Calculated properties

Formula, Symmetry, Case, lab value, Theory, Remark, Result
cadmium tin oxide CdSnO3, -, "(0001)-oriented film, film thickness ~15 Å, plane indexed on the ordered lattice, Mg replacing the outermost Cd atoms", -, LDA, -, mean distance to the closest neighbouring atom 2.038 angstrom; thickness d from the bottommost to the topmost atom 12.50 angstrom; shortest interatomic distance between a substituted site and the remainder of the film 1.911 angstrom
WC-type TaN, -, "(11-20) face, 5.9 Å slab", -, PBEsol, -, mean distance to the closest neighbouring atom 2.103 angstrom; vertical distance between the film's topmost and bottommost nuclei 4.179 angstrom; minimum atomic pair distance r_min 2.047 angstrom
CoTi, Pm-3m, "(110) surface, 16.6 Å film", -, PBEsol, doubtful, total magnetic moment per atom 0.18 Bohr magnetons per atom
Sn2SSe3, Pc, "sheet, 1 layer", -, r2SCAN+D3(BJ), -, mean distance to the closest neighbouring atom 2.644 angstrom; thickness d from the bottommost to the topmost atom 3.191 angstrom; lattice parameter along the a axis 6.544 angstrom; unit cell dimension b 7.561 angstrom
Sc, Fm-3m, "(111) face, 8.1 Å slab", "Sc (hcp, P63/mmc): work function 3.5 eV", PBE, -, work function Φ 3.63 eV
beta-Ge3N4, P63/m, -, -, GLLB-SC, -, calculated electronic band gap 3.67 eV
silver niobium sulfide Ag3NbS4, P-43m, -, -, LDA, -, formation enthalpy -0.52 eV per atom
Pt3SeS5, R3, "free-standing 2D crystal, 1-layer", -, PBE+D3(BJ), doubtful, electron affinity (EA) 4.64 eV